Computed values

compound & space group & functional & ΔHf [eV per atom] \\
\hline
ZrSnSi2CGe3 & #8 & PET-MAD-S 1.6 (machine-learned potential) & 0.2 \\